Simulation summary

compound	symmetry	system	functional	calculated energy gap [eV]
Bi2 O2 S1	No. 139	-	GGA-PBE	0.85
C3 Ge1	No. 115	-	SCAN	1.68
WMo2ReS8	-	sheet, +1.2% biaxial strain in its plane	GFN1-xTB (tight binding)	0.00
Se3 Si1 Zn1	-	two-dimensional crystal	r²SCAN	0.00
HfSi3CGe3	Pmm2	-2% biaxial strain in the (100) plane	mBJ	0.00
Ga2 O5 Si1	No. 62	-	HSE06@PBE	4.95
double perovskite MgLa2TiO6	-	uniaxial strain ε = +1% along [100]	HSE06	4.79
Hg3 S1 Se1 Te1	No. 156	-	PBE+D3(BJ)	0.00